First-principles data

| Compound | Symmetry | System | Method | Remark | Result |
|---|---|---|---|---|---|
| TaMo6 | R-3m | - | r²SCAN | - | density 11.27 g cm⁻³; average nearest-neighbor distance 2.713 Å; a-axis lattice constant 4.485 Å; length of lattice vector c 19.19 Å; shortest distance between molybdenum and a neighbouring atom 2.691 Å |
| monoclinic VCl<sub>3</sub> | C2/m, No. 12 | - | PBEsol | - | net spin moment 0.50 μ_B/atom |
| orthorhombic ordered CdSe<sub>0.125</sub>Te<sub>0.875</sub> | Pmm2, No. 25 | with the lattice vectors of Hg<sub>8</sub>SeTe<sub>7</sub> | r²SCAN | - | harmonic average of the effective mass of holes over crystal directions 0.239 m_e |
| tetragonal Zr<sub>4</sub>RuAu | P4/mmm, No. 123 | - | SCAN | - | average DOS within approximately ±0.2 eV of the Fermi level 0.560 states/eV per atom |
| monoclinic Co<sub>2</sub>Pt<sub>3</sub> | C2/m, No. 12 | - | PBEsol+DMFT | - | largest paramagnetic-state d-shell local moment at long times 1.286 μB; largest instantaneous d-shell magnetic moment 1.799 μB; quasiparticle mass renormalisation 2.605 |
| hexagonal Hf<sub>5</sub>Ta | P-62m, No. 189 | - | r²SCAN | - | mean atomic volume 21.6 Å³/atom |
| L12 Ni<sub>3</sub>Al | - | -1.6% [111] uniaxial strain | PET-OMat-S (machine-learned potential) | - | total energy per atom referenced to zero strain 2.863 meV atom⁻¹; uniaxial stress σ (positive in tension) -5.197 GPa |
| tetragonal Cs<sub>2</sub>HI | P4/mbm, No. 127 | - | r²SCAN | - | mean atomic volume 43.1 Å³/atom |
| monoclinic ordered NaBa<sub>0.5</sub>Sr<sub>0.5</sub>BO<sub>3</sub> | Cm, No. 8 | (100) plane strained biaxially by +1% | HSE06 | doubtful | harmonic average of the effective mass of holes over crystal directions 2.552 m_e |
| trigonal HfPdNiAl | P-3m1, No. 164 | - | SevenNet-0 (machine-learned potential) | - | E<sub>form</sub> -0.74 eV atom⁻¹ |
| cubic FePd | Pm-3m, No. 221 | - | vdW-DF-cx | not the ground state; without LO-TO splitting | highest optical phonon frequency at Γ 180 cm^-1 |
| famatinite-type Cu<sub>3</sub>AsSe<sub>4</sub> | - | - | r²SCAN | - | average DOS within approximately ±0.2 eV of the Fermi level 0.256 states/eV per atom |
| Ni8CuAu3 | P-6m2 | at 6 GPa | EAM (force field) | - | mean atomic volume 12.4 Å³/atom |
| trigonal Y<sub>2</sub>Co<sub>4</sub>In<sub>3</sub> | P-3m1, No. 164 | - | AM05 | - | net spin moment 0.34 μ_B/atom |
| tetragonal Cr<sub>2</sub>Rh<sub>3</sub>Cu | P4/mmm, No. 123 | - | SevenNet-0 (machine-learned potential) | - | E<sub>form</sub> -0.10 eV atom⁻¹ |
| MgPb4SSe4 | I4/m | -0.5% biaxial strain in the (001) plane | PET-OMAD-S (machine-learned potential) | - | total energy per atom referenced to zero strain 0.578 meV atom⁻¹; mean in-plane stress (negative in compression) -0.714 GPa |